Simulation summary

| crystal | space group | system | theory | remark | result |
|---|---|---|---|---|---|
| Σ9 (111)/(-1-15)[1-10] asymmetric tilt grain boundary in CsCl-type RuAl | - | - | RPBE | not checked against measurements | E$_{GB}$ 1.614 J/m² |
| electron-impact dissociative attachment of GaHBr gas forming GaBr and H⁻ | - | - | B2GP-PLYP-D3(BJ)//ωB97X-D3(BJ) | not checked against measurements | thermochemical reaction threshold ΔE(0 K) 0.42 eV |
| Al | #225 | (111) cleavage through a layer of substitutional Sb on Al sites, Sb coverage 3.63 atoms nm⁻² or 1 per 4 primitive 1×1 cells, no net cell charge, cleavage through a 2.30 Å interlayer gap | r²SCAN+rVV10 on r²SCAN geometries | not checked against measurements | change in unrelaxed cleavage energy per Sb atom with respect to the pristine crystal -0.86 eV; ideal cleavage strength (rigid separation, estimated at the opening where the r2SCAN stress peaks) 9.79 GPa; relative shift of the maximum traction from the pure-crystal value, estimated at the opening of maximum traction in r2SCAN -30.1 % |
| a-SiO$_2$ (4.1 OH/nm²) | - | reaction O-H* + MoO2Cl2 → O-MoO2Cl* + HCl at a full inhibitor layer of butylphosphonic acid (bound by BuPO3H2 + OH* → PC4H10O3* + H2O; 3.4 per nm²), 1.45 nm² supercell, gas pressure 10 Pa | transition-state theory on optB88-vdW//r²SCAN+rVV10 | not checked against measurements; an unconfirmed saddle; one patch of a glass that a learned potential made; the slab has a lower form; with estimated vibrations | log10 of the first-order rate constant for reaction of the adsorbed species, in s⁻¹, at 400 °C -2.3 |
| NaSn5 | P-421m | r2SCAN structure | PBEsol | - | resistivity–mean free path product for transport along a, constant-λ approximation 20.2 ×10⁻¹⁶ Ω m²; resistivity–mean free path product for transport along c, constant-λ approximation 175 ×10⁻¹⁶ Ω m²; product of bulk resistivity and electron mean free path ρ$_{0λ}$ (constant λ, conductivity averaged over directions) 28.7 ×10⁻¹⁶ Ω m² |
| clean m-HfO$_2$($\bar{1}$11) | - | surface Hf atom (bonded to 6 O, and to N of the adsorbate; 1.1 Å below the adsorbate-free surface's top heavy atom) beside intact adsorbed SiMe2(NMe2)2, coverage = 0.76/nm2 | HSE06 ΔSCF on r²SCAN+rVV10 geometries | its lab check passed, but had no case like this; its calibration, in a metal, may not carry over; at best metastable, as a reacted form is lower; less sure for a transition metal in a compound | Hf 4f7/2 XPS binding energy referred to the vacuum level of the surface before adsorption and calibrated to a single measured peak 21.76 eV |
| phosphosilicate glass with one P to eight Si (modelled as Si32P4O74) | - | reaction Si-O + HF → Si-F + H-O of one molecule with one Si-O bond, at one 1.62 Å bond picked as typical, with the attacked Si bonded to 4 O, and the leaving O to 2 Si at an angle of 148° to the bond | r²SCAN+rVV10 | the glass is a bond-switching model | zero-point vibrational energy correction for the pre-reactive complex with respect to the separated molecule and glass 0.08 eV; ZPE correction to the TS energy (relative to the gas-phase molecule and the empty glass) 0.02 eV; zero-point contribution to the energy of reaction (referenced to the isolated molecule and pristine glass) 0.10 eV |
| the aqueous cleavage of the Si-N bond of Si(NH2)F2-N(SiH3)2 (a cluster model of silicon nitride) by HF | - | 3 further explicit waters, etchant at 1 mol/L, associative path | ωB97M-V/SMD//B3LYP-D4 | this method missed its lab check | Gibbs free energy of the third intermediate (adduct) relative to the separated reactants at 25 °C -62.1 kJ mol⁻¹; G(TS4) − G(separated reactants) for Si-N cleavage at 25 °C -43.7 kJ mol⁻¹; relative Gibbs energy of the post-reaction complex (25 °C, separated reactants as zero) -71.2 kJ mol⁻¹ |
| one magnesium atom on free-standing graphene with a six-atom hole (one ring) whose 6 rim atoms are replaced by oxygen | - | - | RPBE on r²SCAN+rVV10 geometries | not checked against measurements | E$_b$ for penetration through the sheet, from the landing site 0.52 eV |
| the gas-phase reaction SiF2(CH3)2 → SiF2CH2 + CH4 | - | - | r²SCAN-D4//PBE0-D3(BJ) | not checked against measurements | reaction enthalpy Δ$_r$H at T = 298 K 283.9 kJ mol⁻¹ |
| B2 YMg | - | - | PBEsol + Boltzmann transport with electron-phonon scattering | the same calculation in r2SCAN missed its lab check on Hall coefficients for a constant mean free path; may not be converged | initial slope dρ_H/dB of the ordinary Hall resistivity at 295 K (negative if electron-like) 0.003 ×10⁻¹⁰ m³/C |
| single Ir adatom on Ir(111) with 25% of the surface-layer atoms replaced by Mg | - | - | r²SCAN+rVV10 | not checked against measurements; the added element's arrangement is assumed | hopping diffusion barrier E$_{hop}$ along the lowest-barrier direction 1.306 eV; surface exchange barrier 1.123 eV |
| perovskite-type SrTiO$_3$ in which hafnium replaces 1 of the titanium atoms in 4 formula units | - | film orientation: (001), biaxial strain: -3%, SG: P4, axes: pseudocubic, a ≤ b | LDA | the same calculation in PBEsol on the r2SCAN+rVV10 structure missed its lab check; for one orientation of the dopants | clamped-ion permittivity ε$_∞$,a 5.72; electronic dielectric constant ε$_∞$ along b 5.72; ε$_∞$ (E ∥ c) 5.39 |
| amorphous phase of In-Ga-Zn-O with 5:1:6 cation stoichiometry | - | O atom (bonded to 3 In and 1 Zn at 2.06 to 2.20 Å), pristine, quenched model 2 | HSE06 on r²SCAN geometries | such values missed their lab check; a learned potential made the glass | C_Q(¹⁷O) -2.11 MHz |
| Si(100)(2×1) saturated with one OH/H pair per dimer (all OH on one side of the row) | - | inhibitor layer of butanethiol (bound by BuSH + OH* → C4H9S* + H2O), surface cell area 1.18 nm² | ωB97M-V//r²SCAN+rVV10 | r2SCAN+rVV10 missed its lab check on layers' densities and losses; this layer may not form | reaction energy per additional molecule on increasing the coverage from 0 to 0.8 nm⁻² -0.24 eV; reaction energy per additional molecule on increasing the coverage from 0.8 to 1.7 nm⁻² -0.27 eV; reaction energy per additional molecule on increasing the coverage from 1.7 to 2.5 nm⁻² -0.19 eV; reaction energy per additional molecule on increasing the coverage from 2.5 to 3.4 nm⁻² -0.21 eV |
| electron attachment to an isolated MgCl(NCO) molecule with dissociation into neutral MgCl and the NCO⁻ anion | - | - | CCSD(T)//ωB97X-D3(BJ) | not checked against measurements | thermochemical reaction threshold ΔE(0 K) 1.21 eV |
| the aqueous cleavage of the Si-O bond of Si(CH3)(OH)2-OH (a cluster model of a low-k organosilicate) by HF | - | 3 further explicit waters, etchant at 1 mol/L, associative path | DLPNO-CCSD(T)/CBS//B3LYP-D4 plus ωB97M-V/SMD solvation | this method missed its lab check; the change with temperature is unreliable | log10(k$_{Eyring}$/s⁻¹) per bond at 80 °C with 1 mol/L etchant -0.7 |
| reaction MoO2(acac)2(g) + 1/4 O2(g) → Mo(s) + 7/2 CH3CHO(g) + 3 CO(g) | - | acac: acetylacetonate | ωB97M(2) with measured sublimation enthalpies | the same calculation in ωB97M-V missed its lab check | heat of reaction at 298 K (ΔH) 3.55 eV |
| solid Ru(C5F5)(C5H5) (C5F5 has SMILES Fc1c(F)c(F)[c-](F)c1F) | - | molecular solid, space group: P21/m, formula units per primitive cell: 2, packing: hypothetical, from the Fe analog | PBE0-D4//rev-vdW-DF2 | the same calculation in rev-vdW-DF2 missed its lab check on differences between like compounds; melting and decomposition are ignored; this method overstates metal-organics' vapor pressures, on average over tenfold | common logarithm of the equilibrium vapor pressure in Pa at 0 °C 2.0; common logarithm of the equilibrium vapor pressure in Pa at 25 °C 3.1; common logarithm of the equilibrium vapor pressure in Pa at 50 °C 4.0; common logarithm of the equilibrium vapor pressure in Pa at 100 °C 5.4; equilibrium sublimation temperature at p = 1 Torr 276 K |
| hexafluorobutadiene adsorbed on bare bixbyite In2O3(111) | - | associative (non-dissociative) adsorption at 0.56 nm⁻² | RPBE-D3//r²SCAN+rVV10 | not checked against measurements; electrons probably enter the slab's conduction band, so it's sensitive to the cell and method; a lower structure may have been missed; a bond of the surface opens | adsorption energy, negative when adsorption is favourable -2.52 eV |
| In$_2$O$_3$ (cubic, Ia-3) with 6.25% Tl occupancy of the In sublattice (1.9×10²¹ cm⁻³) | - | neutral dopants periodically arranged on sites of symmetry 2 with 6-fold oxygen coordination, undoped lattice constants from r2SCAN, SOC omitted | TASK on r²SCAN geometries | not checked against measurements; another form is close in energy, and other methods may prefer it | VBM shift upon doping, with host-core alignment 0.014 eV; unfolded spectral weight of the valence band maximum 98 %; projection of the VBM state onto Tl 1.3 %; dopant-induced CB edge shift (host-core reference) -0.226 eV; conduction-band-edge spectral weight after doping 95 %; Tl character of the CBM 12 % |
| a 4-atom Pt cluster on bare wurtzite ZnO(10-10) | - | lowest flat-lying form | r²SCAN+rVV10 | the flat form isn't level | d$_{min}$(Pt-Pt) in the cluster 2.47 Å; nearest-neighbour distance to surface O 1.98 Å; sum of the Bader charges of the cluster atoms -0.13 e; net spin magnetization of the cluster by Hirshfeld partitioning 0.0 μB; adhesion energy relative to the free cluster frozen in its supported geometry (positive = bound) 6.90 eV |
| gas-phase reaction SiF2Cl2 → SiFCl2 + F | - | - | a collision-limit estimate on r²SCAN-D4//PBE0-D3(BJ) | not checked against measurements | upper limit of log10 k∞ (k∞ in s⁻¹) at 200 °C -52.6; upper limit of log10 k∞ (k∞ in s⁻¹) at 300 °C -40.3; upper limit of log10 k∞ (k∞ in s⁻¹) at 400 °C -31.7 |
| H$_2$S on Ru(0001) precovered with 0.25 ML O in hcp sites, (2×2) cell | - | associative (non-dissociative) adsorption at 0.99 nm⁻² | r²SCAN+rVV10 | - | surface deformation energy 0.04 eV; adsorbate deformation energy 0.01 eV; interaction energy between the deformed adsorbate and the deformed surface -1.46 eV; nonlocal dispersion component of E$_{ads}$ -0.26 eV; change in vibrational zero-point energy (ZPE) due to adsorption 0.09 eV; top harmonic vibrational wavenumber of the adsorbate 2568 cm-1 |
| B2 NiAl | #221 | $\mathrm{S_{Ni}}$ center | PBEsol | not checked against measurements | diagonal component of the isotropic elastic dipole tensor, P$_{11}$ = P$_{22}$ = P$_{33}$ (positive for lattice expansion) 7.1 eV |
| Ti2AlC | P63/mmc | B migration by the interstitial mechanism | r²SCAN+rVV10 on rescaled r²SCAN geometries | not checked against measurements | energy barrier to diffusion parallel to the (001) plane uncorrected for zero-point vibrations 1.12 eV; activation energy for migration in the (001) plane including r2SCAN zero-point energy 1.11 eV |
| a-TiO$_2$ (4.1 OH/nm²) | - | reaction SiMe2(NMe2)2 → SiMe2(NMe2)* + NMe2* (SiMe2(NMe2)2 = bis(dimethylamino)dimethylsilane), 1.46 nm² supercell, gas pressure 10 Pa | transition-state theory on HSE06-D3(BJ)//r²SCAN+rVV10 | r2SCAN+rVV10 missed its lab check on sticking probabilities; a lower path may exist; one patch of a glass that a learned potential made; with estimated vibrations | log10 of the first-order rate constant for reaction of the adsorbed species, in s⁻¹, at 250 °C 1.6 |
| Al$_2$O$_3$ in the amorphous state | - | reaction Al-O + H2O → Al-OH + H-O of one molecule with one Al-O bond, attack at the Al of one AlO5 unit, 1.95 Å bond taken as typical, leaving O shared by 3 Al at 98° and 121° to this bond | rev-vdW-DF2 on r²SCAN+rVV10 geometries | the same calculation in r2SCAN+rVV10 missed its lab check on reaction energies; a learned potential made the glass; other bonds change too; the search is unsure in glasses with a metal; includes a lasting rearrangement of the glass | product-state energy with the free molecule plus empty glass as the zero of energy (negative = more stable) 1.00 eV |
| alpha-Ga$_2$O$_3$ | - | $\mathrm{Nb_{Ga}}$ center, chemical potentials referenced to the elemental phases | HSE06 | a hybrid suits this metal reservoir poorly; not checked against measurements | energy of defect formation with the Fermi level at the gap centre -3.09 eV; ground-state defect charge for E$_F$ − E$_V$ = E$_g$/2 2 e; ΔE$_f$(q = +2) with the Fermi energy at the VBM -7.73 eV; ΔE$_f$(q = +1) with the Fermi energy at the VBM -3.97 eV; ΔE$_f$(q = 0) with the Fermi energy at the VBM 0.64 eV |
| ordinary Si-Si bond near the interface between SiO$_2$ and Si(001) (model 2) | - | 0.7 Å into the Si from interface 1, at a site bonded to 1 O + 3 Si | HSE06 | one site in one model | net magnetic moment (spin only) in charge state 0 0.00 μB; shortest Si-Si distance across the vacancy in charge state 0 2.31 Å |
| wurtzite AlN with Sc on 41.7% of the cation sites, with the dopants filling whole columns along c | - | stress-free, Al28Sc20N48 cell | r2SCAN | - | ε$_⊥$(0) relative to c at fixed strain 9.95; static dielectric tensor component ε$_{33}$ at fixed strain 14.34 |
| the reaction CCN* → C2* + N* on Si-terminated TaSi2(10-12) | - | - | harmonic transition-state theory on optB88-vdW//rev-vdW-DF2 | the same calculation in rev-vdW-DF2 missed its lab check on barriers; the surface itself rearranges | log10 of the forward rate constant in s⁻¹ at 200 °C 0.9; log10 of the forward rate constant in s⁻¹ at 300 °C 3.0; log10 of the forward rate constant in s⁻¹ at 400 °C 4.5; log10 of the backward rate constant in site⁻¹ s⁻¹ at 300 °C and unit coverages -0.5 |